Computed values

At the Boltzmann equation in r2SCAN+rVV10 level, CdBe4Te5 (No. 115) (temperature: 300) shows a mean lattice thermal conductivity at 300 K by the Boltzmann equation in r2SCAN of 10.72 W/(m K), a lattice thermal conductivity in r2SCAN with dispersion forces at 300 K in the worst direction of 3.88 W/(m K), a ratio of the lattice thermal conductivity in r2SCAN with dispersion forces at 300 K in the best direction to that in the worst of 3.6, a mean width of the phonons, as a share of their frequency, in r2SCAN with dispersion forces at 300 K of 0.6 % and a share of the lattice thermal conductivity that is tunnelling between modes at 300 K by the Boltzmann equation in r2SCAN of 1.39 %.

According to Boltzmann equation in r2SCAN+rVV10, TiGeO4 (No. 65) (temperature: 300) has a mean lattice thermal conductivity at 300 K by the Boltzmann equation in r2SCAN of 22.19 W/(m K), a lattice thermal conductivity in r2SCAN with dispersion forces at 300 K in the worst direction of 16.1 W/(m K), a ratio of the best direction's lattice thermal conductivity to the worst's at 300 K by the Boltzmann equation in r2SCAN of 1.95, a mean width of the phonons, as a share of their frequency, at 300 K by the Boltzmann equation in r2SCAN of 2.10 % and a share of the lattice thermal conductivity that is tunnelling between modes at 300 K by the Boltzmann equation in r2SCAN of 2.00 %.

According to Boltzmann equation in r2SCAN, LaSbSiO6 (No. 149) (temperature: 300, grain: 20) has a mean lattice thermal conductivity at 300 K by the Boltzmann equation in r2SCAN of 9.46 W/(m K), a lattice thermal conductivity in its worst direction at 300 K by the Boltzmann equation in r2SCAN of 8.04 W/(m K), a ratio of the best direction's lattice thermal conductivity to the worst's at 300 K by the Boltzmann equation in r2SCAN of 1.27, a mean width of the phonons, as a share of their frequency, at 300 K by the Boltzmann equation in r2SCAN of 1.12 %, a share of the lattice thermal conductivity that is tunnelling between modes at 300 K by the Boltzmann equation in r2SCAN of 2.02 % and a mean lattice thermal conductivity in r2SCAN at 300 K in grains of 20 nm of 3.9 W/(m K).

At the Boltzmann equation in r2SCAN+rVV10 level, KNa3InGa3BiSb15 (Pm) (temperature: 300) shows a mean lattice thermal conductivity at 300 K by the Boltzmann equation in r2SCAN of 0.53 W/(m K), a lattice thermal conductivity in its worst direction at 300 K by the Boltzmann equation in r2SCAN of 0.26 W/(m K), a ratio of the best direction's lattice thermal conductivity to the worst's at 300 K by the Boltzmann equation in r2SCAN of 3.83, a mean width of the phonons, as a share of their frequency, at 300 K by the Boltzmann equation in r2SCAN of 4.97 % and a share of the lattice thermal conductivity that is tunnelling between modes at 300 K by the Boltzmann equation in r2SCAN of 23.54 %.

At the Boltzmann equation in r2SCAN+rVV10 level, PdAu2Si2Se6 (No. 55) (temperature: 300) shows a mean lattice thermal conductivity at 300 K by the Boltzmann equation in r2SCAN of 2.06 W/(m K), a lattice thermal conductivity in its worst direction at 300 K by the Boltzmann equation in r2SCAN of 0.81 W/(m K), a ratio of the best direction's lattice thermal conductivity to the worst's at 300 K by the Boltzmann equation in r2SCAN of 4.36, a mean width of the phonons, as a share of their frequency, at 300 K by the Boltzmann equation in r2SCAN of 2.12 % and a share of the lattice thermal conductivity that is tunnelling between modes at 300 K by the Boltzmann equation in r2SCAN of 4.04 %.

According to Boltzmann equation in r2SCAN, GePoO4 (I41/a) (temperature: 300) has a mean lattice thermal conductivity at 300 K by the Boltzmann equation in r2SCAN of 3.51 W/(m K), a lattice thermal conductivity in its worst direction at 300 K by the Boltzmann equation in r2SCAN of 2.92 W/(m K), a ratio of the best direction's lattice thermal conductivity to the worst's at 300 K by the Boltzmann equation in r2SCAN of 1.30, a mean width of the phonons, as a share of their frequency, at 300 K by the Boltzmann equation in r2SCAN of 2.58 % and a share of the lattice thermal conductivity that is tunnelling between modes at 300 K by the Boltzmann equation in r2SCAN of 12.58 %.

At the Boltzmann equation in r2SCAN level, Na6LaSb3 (No. 166) (temperature: 300) shows a mean lattice thermal conductivity at 300 K by the Boltzmann equation in r2SCAN of 0.80 W/(m K), a lattice thermal conductivity in its worst direction at 300 K by the Boltzmann equation in r2SCAN of 0.69 W/(m K), a ratio of the best direction's lattice thermal conductivity to the worst's at 300 K by the Boltzmann equation in r2SCAN of 1.23, a mean width of the phonons, as a share of their frequency, at 300 K by the Boltzmann equation in r2SCAN of 6.50 % and a share of the lattice thermal conductivity that is tunnelling between modes at 300 K by the Boltzmann equation in r2SCAN of 35.00 %.

According to Boltzmann equation in r2SCAN, LaBeB3O7 (Pc) (temperature: 300) has a mean lattice thermal conductivity at 300 K by the Boltzmann equation in r2SCAN of 9.42 W/(m K), a lattice thermal conductivity in its worst direction at 300 K by the Boltzmann equation in r2SCAN of 7.60 W/(m K), a ratio of the best direction's lattice thermal conductivity to the worst's at 300 K by the Boltzmann equation in r2SCAN of 1.42, a mean width of the phonons, as a share of their frequency, at 300 K by the Boltzmann equation in r2SCAN of 0.84 % and a share of the lattice thermal conductivity that is tunnelling between modes at 300 K by the Boltzmann equation in r2SCAN of 4.24 %.

According to Boltzmann equation in r2SCAN, Be2ScTaO6 (No. 148) (temperature: 300) has a mean lattice thermal conductivity at 300 K by the Boltzmann equation in r2SCAN of 12.61 W/(m K), a lattice thermal conductivity in its worst direction at 300 K by the Boltzmann equation in r2SCAN of 11.03 W/(m K), a ratio of the best direction's lattice thermal conductivity to the worst's at 300 K by the Boltzmann equation in r2SCAN of 1.22, a mean width of the phonons, as a share of their frequency, at 300 K by the Boltzmann equation in r2SCAN of 1.26 % and a share of the lattice thermal conductivity that is tunnelling between modes at 300 K by the Boltzmann equation in r2SCAN of 2.99 %.

At the Boltzmann equation in r2SCAN level, CsHg2AlSe4 (No. 152) (temperature: 300) shows a mean lattice thermal conductivity at 300 K by the Boltzmann equation in r2SCAN of 0.52 W/(m K), a lattice thermal conductivity in its worst direction at 300 K by the Boltzmann equation in r2SCAN of 0.23 W/(m K), a ratio of the best direction's lattice thermal conductivity to the worst's at 300 K by the Boltzmann equation in r2SCAN of 2.84 and a mean width of the phonons, as a share of their frequency, in r2SCAN at 300 K of 2.8 %.

At the Boltzmann equation in r2SCAN+rVV10 level, MgTe (R-3m) (temperature: 300) shows a mean lattice thermal conductivity at 300 K by the Boltzmann equation in r2SCAN of 2.38 W/(m K), a lattice thermal conductivity in its worst direction at 300 K by the Boltzmann equation in r2SCAN of 2.31 W/(m K), a ratio of the best direction's lattice thermal conductivity to the worst's at 300 K by the Boltzmann equation in r2SCAN of 1.09, a mean width of the phonons, as a share of their frequency, at 300 K by the Boltzmann equation in r2SCAN of 4.96 % and a share of the lattice thermal conductivity that is tunnelling between modes at 300 K by the Boltzmann equation in r2SCAN of 11.80 %.

According to Boltzmann equation in r2SCAN+rVV10, RbGaSb4 (No. 62) (temperature: 300) has a mean lattice thermal conductivity at 300 K by the Boltzmann equation in r2SCAN of 1.68 W/(m K), a lattice thermal conductivity in its worst direction at 300 K by the Boltzmann equation in r2SCAN of 0.73 W/(m K), a ratio of the best direction's lattice thermal conductivity to the worst's at 300 K by the Boltzmann equation in r2SCAN of 4.85, a mean width of the phonons, as a share of their frequency, at 300 K by the Boltzmann equation in r2SCAN of 1.09 % and a share of the lattice thermal conductivity that is tunnelling between modes at 300 K by the Boltzmann equation in r2SCAN of 4.38 %.